Computed values

Formula & Symmetry & System & Theory & Compression modulus [GPa] \\
\hline
Cd4ZnSeTe4 & R3m & - & Stillinger-Weber (force field) & 47 \\
LaZnPS & No. 166 & - & DFT (PBEsol) & 67 \\
CdSr2O3 & No. 15 & - & DFT (PBEsol) & 104 \\
CoPdGeSi3 & No. 160 & on the lattice of CoNiGeSi3 & r2SCAN meta-GGA & 245 \\
TiIr2 & No. 62 & - & r2SCAN meta-GGA & 284 \\
Be4FeGe & No. 216 & - & AM05 & 159 \\
Ta3TiC2Ge2 & No. 156 & - & DFT (PBEsol) & 207 \\
La2LuSn2 & No. 71 & - & HSE06 hybrid DFT & 58 \\